r2SCAN run on trigonal InAl2F9 (P321), calculated at 600 K finished: κL ∥ a (within one 100 nm grain) = 1.9 W m⁻¹ K⁻¹, phonon thermal conductivity in the b direction inside one 100 nm grain = 1.9 W m⁻¹ K⁻¹, c-axis lattice thermal conductivity of a single 100 nm grain = 2.5 W m⁻¹ K⁻¹
r2SCAN run on orthorhombic KSmF4 (Pnma), calculated at 600 K finished: phonon frequency below which 50% of the heat is carried for a grain size of 100 nm = 60 cm⁻¹, phonon frequency below which 90% of the heat is carried for a grain size of 100 nm = 157 cm⁻¹
r2SCAN+SOC run on orthorhombic HgGeS (Pmmn), conduction electrons (remark: The undoped crystal's own electrons and holes change the coefficient by 10 μV/K or more up to 10²⁰ per cm³ at 300 K, up to 10²⁰ at 600 K and up to 10²⁰ at 900 K, and the second set's often at heavier doping and lower temperature too. Those values hang on the overlap, and on giving electrons and holes the same relaxation time. r2SCAN can close a real gap. HSE06 gives these bands no gap) finished: Seebeck coefficient (1e+18 cm⁻³ doping, 300 K) = -8 μV K⁻¹, Seebeck coefficient (1e+19 cm⁻³ doping, 300 K) = -8 μV K⁻¹, Seebeck coefficient (1e+20 cm⁻³ doping, 300 K) = -14 μV K⁻¹, Seebeck coefficient (1e+21 cm⁻³ doping, 300 K) = -35 μV K⁻¹
HSE06+SOC run on trigonal Pd3P2S8 (P-3m1), hole carriers finished: Seebeck coefficient (1e+18 cm⁻³ doping, 600 K) = 683 μV K⁻¹, Seebeck coefficient (1e+19 cm⁻³ doping, 600 K) = 485 μV K⁻¹, Seebeck coefficient (1e+20 cm⁻³ doping, 600 K) = 293 μV K⁻¹, Seebeck coefficient (1e+21 cm⁻³ doping, 600 K) = 128 μV K⁻¹
r2SCAN run on CuPt-ordered Ga0.5Al0.5As (R3m) finished: hole polaron coupling constant α = 0.22, Frohlich parameter (electron) = 0.097
HSE06+SOC run on tetragonal Hg4Te2SeS (I-42m) finished: intrinsic σ/τ along the a axis at room temperature = 0.53 ×10¹⁸ per Ω m s, intrinsic σ/τ along the a axis at 600 K = 1.6 ×10¹⁸ per Ω m s, intrinsic σ/τ along the a axis at 900 K = 2.9 ×10¹⁸ per Ω m s, undoped conductivity σ along lattice vector c divided by scattering time τ at room temperature = 0.48 ×10¹⁸ per Ω m s, undoped conductivity σ along lattice vector c divided by scattering time τ at 600 K = 1.4 ×10¹⁸ per Ω m s, undoped conductivity σ along lattice vector c divided by scattering time τ at 900 K = 2.6 ×10¹⁸ per Ω m s
HSE06+SOC run on triclinic SrRh2(P2O7)2 (P-1), conduction electrons finished: Seebeck coefficient (1e+18 cm⁻³ doping, 900 K) = -757 μV K⁻¹, Seebeck coefficient (1e+19 cm⁻³ doping, 900 K) = -559 μV K⁻¹, Seebeck coefficient (1e+20 cm⁻³ doping, 900 K) = -361 μV K⁻¹, Seebeck coefficient (1e+21 cm⁻³ doping, 900 K) = -164 μV K⁻¹
r2SCAN run on rhombohedral K2TiSi3O9 (R3) finished: stiffness matrix element C11 = 115 GPa, stiffness matrix element C12 = 30.4 GPa, stiffness matrix element C13 = 17.6 GPa, stiffness matrix element C33 = 90.0 GPa, stiffness matrix element C44 = 46.2 GPa, stiffness matrix element C14 = -6.3 GPa
r2SCAN run on monoclinic Ge2SiO6 (C2/c) finished: F_vib(50 K) = 87 meV per atom, F_vib(100 K) = 86 meV per atom, F_vib(200 K) = 77 meV per atom, F_vib(298 K) = 61 meV per atom, F_vib(600 K) = -17 meV per atom, F_vib(1000 K) = -173 meV per atom
r2SCAN+U run on rhombohedral NiCr2GeO6 (R3) (remark: without LO-TO splitting) finished: highest Γ-point phonon frequency = 686 cm⁻¹
HSE06 run on tetragonal Ag4TeO5 (I4/m) finished: ε∞ = 5.93, refraction index = 2.44, birefringence = 0.091, sub-gap reflectivity R = 0.175, optical polarizability = 20.4 Å³ per formula unit
r2SCAN run on tetragonal LiAlO2 (I41/amd) (remark: without LO-TO splitting) finished: highest Γ-point phonon frequency = 654 cm⁻¹
r2SCAN run on orthorhombic YCoGe2 (Cmcm) finished: slope of ω(P) for the highest-energy phonon = 3.8 cm-1/GPa, Grüneisen parameter of the highest-frequency mode = 1.33, minimum Grüneisen coefficient of vibrational modes with wavenumbers of at least 50 cm-1 = 0.8, bulk modulus = 113 GPa
r2SCAN+rVV10 run on monoclinic Sr3Y2UP6 (C2/m), calculated at 300 K finished: κL ∥ a (within one 100 nm grain) = 5.1 W m⁻¹ K⁻¹, phonon thermal conductivity in the b direction inside one 100 nm grain = 4.6 W m⁻¹ K⁻¹, c-axis lattice thermal conductivity of a single 100 nm grain = 4.5 W m⁻¹ K⁻¹
r2SCAN+rVV10 run on orthorhombic BaIn2Te2S2 (Cccm) finished: root-mean-square displacement of Ba along one axis at 298 K = 0.136 Å, root-mean-square displacement of In along one axis at 298 K = 0.129 Å, root-mean-square displacement of Te along one axis at 298 K = 0.129 Å, root-mean-square displacement of S along one axis at 298 K = 0.128 Å
r2SCAN+rVV10 run on monoclinic (H3O)2ZrF6 (C2/c) finished: root-mean-square displacement of Zr along one axis at 298 K = 0.090 Å, root-mean-square displacement of O along one axis at 298 K = 0.132 Å, root-mean-square displacement of H along one axis at 298 K = 0.169 Å, root-mean-square displacement of F along one axis at 298 K = 0.132 Å